formula; system; method; remark; ΔE of dissociation at 0 K [eV]
reaction RuF₂⁺(g) → RuF(g) + F⁺(g); -; ωB97M-V//ωB97X-D3(BJ); not checked against measurements; 12.18
gas-phase dissociation Si(SiMe3)F2⁺ → SiF2 + SiMe3⁺; -; ωB97M-V//ωB97X-D3(BJ); not checked against measurements; 0.73
gas-phase dissociation WOCl4(AsH3)⁺ (in loosely held pieces) → WCl4(AsH3)⁺ + O; -; ωB97M-V//ωB97X-D3(BJ); "not checked against measurements; DFT may falsely share the charge between the ion's pieces"; 4.18
the gas-phase dissociation VCp⁺ → V⁺ + Cp; -; ωB97M-V//ωB97X-D3(BJ); "not checked against measurements; unsure, as CCSD(T) disagrees"; 4.50
the gas-phase dissociation GaMe(NH2)⁺ → Ga(NH2)⁺ + CH3; -; ωB97M-V//ωB97X-D3(BJ); not checked against measurements; 3.33
the gas-phase dissociation Se(OH)2⁺ → Se(OH) + OH⁺; -; ωB97M-V//ωB97X-D3(BJ); not checked against measurements; 7.07
gas-phase dissociation SnCl4(NCMe)⁻ (in loosely held pieces) → SnCl4⁻ + MeCN; NCMe: acetonitrile; ωB97M-V//ωB97X-D3(BJ); not checked against measurements; 0.46
gas-phase dissociation SnCl2(thf)⁺ → SnCl2 + THF⁺; thf: tetrahydrofuran; ωB97M-V//ωB97X-D3(BJ); not checked against measurements; 1.58
the gas-phase dissociation CH2FCHF⁻ (in loosely held pieces) → CHF=CHF + H⁻; parent molecule: 1,2-difluoroethyl radical; ωB97M-V//ωB97X-D3(BJ); not checked against measurements; 2.95
gas-phase dissociation Ru(PhEt)(dmbd)⁺ → Ru(dmbd) + PhEt⁺; PhEt: ethylbenzene, dmbd: 2,3-dimethylbutadiene; ωB97M-V//ωB97X-D3(BJ); not checked against measurements; 5.69
Zn(NH₂)⁺ + H dissociation pathway of isolated ZnH(NH₂)⁺; -; ωB97M-V//ωB97X-D3(BJ); not checked against measurements; 2.53
reaction TaH₂F⁺(g) → TaHF(g) + H⁺(g); -; ωB97M-V//ωB97X-D3(BJ); "not checked against measurements; a ground state's spin is unsure"; 8.92